DFT results

LDA run on PbK₂SeTe (space group P2₁/m, #11), neutral V_Pb defect, 40-atom supercell, elemental reference states (remark: doubtful: it includes the strain energy of another functional's geometry) finished: E_f = 2.78 eV
vdW-DF-cx run on Al2In4N4SbP (space group Cm) finished: ΔEf = -0.29 eV/atom
r2SCAN run on rutile MoO2 (space group P42/mnm), (101) surface, 7.8 Å film (remark: doubtful) finished: avg. NN distance rNN = 1.935 Å, slab thickness between the outermost nuclei = 6.436 Å, minimum distance between any two atoms = 1.897 Å
HSE06 run on (100) GaIn₄P₄As surface (space group Imm2, #44), t_film = 8.2 Å finished: avg. NN distance rNN = 2.488 Å, slab thickness between the outermost nuclei = 6.977 Å, minimum distance between any two atoms = 2.342 Å
GLLB-SC run on Ga₆Se₅S (space group Cm, #8), two-dimensional (2D) nanosheet, 1 monolayer (remark: doubtful) finished: hole effective mass (harmonic mean over directions) = 2.987 m_0
HSE06 run on AlCu₃Ca₂Ge₄ (space group P4̄m2, #115), neutral Oᵢ defect, 30-atom host supercell finished: electronic density of states near the Fermi level (within about 0.4 eV) = 0.239 states/eV per atom
MACE-MPA-0 (machine-learned potential) run on SnLi₂GeS₄ (space group Cm, #8), Sb_Ge defect, 1 out of 4 finished: substitutional energy = 1.30 eV
r2SCAN run on Y₂SrTe₄ (space group P2/m, #10), neutral V_Y defect (site 2 of 2), 28-atom supercell, elemental reference states finished: E_f = 7.03 eV
LDA run on ScZrZn2 (space group Fm-3m), (110) surface, 11.6 Å film finished: electronic density of states near the Fermi level (within about 0.2 eV) = 0.959 states/eV per atom
PBEsol run on NiLa₂N₂ (space group Fmmm, #69) finished: volume = 16.5 Å³ per atom
optB88-vdW run on Nb8Mn (space group I4/mmm), (100) surface, 4.8 Å film finished: electronic density of states near the Fermi level (within about 0.2 eV) = 1.192 states/eV per atom
r2SCAN run on LiMnSb (space group P4/nmm), neutral H interstitial, 24-atom cell, from the pure elements finished: E_f = 0.83 eV